First-principles data

Within HSE06 on r2SCAN+rVV10 geometries, 2H-MoTe2 (P63/mmc) containing 1.6×10²¹ cm⁻³ substitutional N_Te defects (6.25% of Te sites) (periodically doped bulk layered solid, neutral dopants, cell held at the pristine r2SCAN+rVV10 size and shape, no spin-orbit interaction) (remark: not checked against measurements) is found to have an energy of the lowest VBM-derived level in the doped crystal relative to the undoped VBM of -0.334 eV, a share of the valence-band-edge spectral weight in the lowest split level of 64 %, an energy of the second-lowest VBM-derived level in the doped crystal relative to the undoped VBM of 1.583 eV, a SW of the 2nd-lowest VBM sublevel of 11 %, a doping-induced shift of the third-lowest level into which the valence band edge splits of 1.978 eV and a weight of the third-lowest level split from the VBM of 11 %. Within TASK on r2SCAN geometries, Si (Fd-3m) with Ti on 3.12% of the Si sites (1.5×10²¹ cm⁻³) (periodic array of neutral dopants, at the undoped r2SCAN lattice, no spin-orbit coupling) (remark: not checked against measurements) is found to have an energy of the lowest VBM-derived level in the doped crystal relative to the undoped VBM of -0.214 eV, a share of the valence-band-edge spectral weight in the lowest split level of 83 %, an energy of the second-lowest VBM-derived level in the doped crystal relative to the undoped VBM of 2.450 eV and a SW of the 2nd-lowest VBM sublevel of 7 %. Within r2SCAN, Fd-3m diamond doped to a level of 2.8×10²¹/cm³ by replacing 1.56% of its C with Al (periodic neutral impurities, r2SCAN lattice of the undoped host, spin-orbit coupling neglected) (remark: not checked against measurements; its carriers are neither clearly free nor bound; the valence band edge is ill-defined) is found to have an energy shift on doping of the lowest component of the split valence band maximum in the minority-spin channel of -1.018 eV, a minority-spin spectral weight of the lowest VBM sublevel of 31 %, a doping-induced shift of the second-lowest level of the split valence band edge (minority spin) of 0.604 eV and a spectral weight of the second-lowest VBM-derived level (minority spin) of 66 %. Within r2SCAN, Mn-substituted GaN (P63mc, Ga-site dopant fraction 2.78%, dopant concentration 1.2×10²¹ cm⁻³) (ordered doping, neutral 3m-symmetry centers, lattice parameters constrained to undoped r2SCAN values, excluding spin-orbit coupling) (remark: not checked against measurements) is found to have a doping-induced energy shift of the lowest VBM sublevel, majority spin of -0.106 eV, a spectral weight carried by the lowest level split from the top of the valence band, for majority spin of 80 %, an energy of the second-lowest majority-spin VBM-derived level relative to the undoped VBM of 1.210 eV and a spectral weight of the next-to-lowest majority-spin level formed by the splitting of the top of the valence band of 16 %. 2H-MoTe2 (P63/mmc) substitutionally doped with antimony to 5.4×10²⁰ cm⁻³ (2.08% of the tellurium sites) (periodically doped bulk layered solid, neutral dopants, cell held at the pristine r2SCAN+rVV10 size and shape, no spin-orbit interaction) was studied in r2SCAN on r2SCAN+rVV10 geometries (remark: not checked against measurements), where its energy of the lowest VBM-derived level in the doped crystal relative to the undoped VBM equals -0.316 eV, its share of the valence-band-edge spectral weight in the lowest split level equals 10 %, its energy of the second-lowest VBM-derived level in the doped crystal relative to the undoped VBM equals 0.074 eV and its SW of the 2nd-lowest VBM sublevel equals 89 %.